With rev-vdW-DF2 with HSE06 band edges, we obtain for Cd on As's site in As2Se3 (C2/m) (on the 4i site with 6 Se neighbours at a mean 2.68 Å, with the pure elements as reservoirs) (remark: not checked against measurements) a formation energy with the Fermi level at midgap of -0.44 eV and a thermodynamically stable charge state at E_F = E_VBM + E_g/2 of -1 e.
Calculations on B on La's site in hexagonal La2O3 (P-3m1) (with the pure elements as reservoirs) with rev-vdW-DF2 with HSE06 band edges (remark: not checked against measurements) yield a formation energy with the Fermi level at midgap of 4.06 eV and a thermodynamically stable charge state at E_F = E_VBM + E_g/2 of 0.00 e.
Calculations on the Ptᵢ defect in rhombohedral Bi₂Te₃ (with the pure elements as reservoirs) with rev-vdW-DF2 with HSE06 band edges (remark: a lower state may be missing; not checked against measurements) yield a formation energy with the Fermi level at midgap of 0.84 eV and a thermodynamically stable charge state at E_F = E_VBM + E_g/2 of 0.00 e.
With rev-vdW-DF2 with HSE06 band edges, we obtain for the Er_{Sb} defect in rhombohedral Sb₂Te₃ (R3̄m) (with the pure elements as reservoirs) (remark: an unsure finite-size correction; the guest's 4f shell is frozen; not checked against measurements) a formation energy with the Fermi level at midgap of -2.91 eV and a thermodynamically stable charge state at E_F = E_VBM + E_g/2 of 0.00 e.